{"formula": "polar o-phase (Pca21) ZrO2 (001) film with 6 layers of metal ions and vacuum on both sides", "case": "polar c axis, 1×2 supercell, 2 OH⁻ adsorbed on the positive surface and as many H⁺ on the negative, 1 Sr substituting for Zr and 1 O vacancy, all per 53 Å² cell, dopants in the central layers", "xc": "r2SCAN+rVV10", "remark": "not checked against measurements", "effective coordination number averaged over Sr sites": 6.0, "avg. bond length (Sr) [Å]": 2.408, "average Bader charge on the strontium atoms [e]": 1.59, "minimum distance between Sr and the oxygen vacancy [Å]": 3.13, "average change in the vectors between bonded atoms far from any dopant [Å]": 0.14}
{"formula": "a free-standing (001) film of 6 cation layers cut from polar orthorhombic (Pca21) Hf0.5Zr0.5O2", "case": "polar axis c, Hf and Zr in alternate planes, 1×2 cell, with 2 × (OH⁻ added on the positive face and H⁺ added on the negative face), doped with 1 Sr for Hf and 1 O vacancy per 53 Å² cell, dopants in the middle layers", "xc": "r2SCAN+rVV10", "remark": "not checked against measurements; the doped film is only metastable", "effective coordination number averaged over Sr sites": 7.5, "avg. bond length (Sr) [Å]": 2.489, "average Bader charge on the strontium atoms [e]": 1.60, "minimum distance between Sr and the oxygen vacancy [Å]": 4.01, "average change in the vectors between bonded atoms far from any dopant [Å]": 0.12}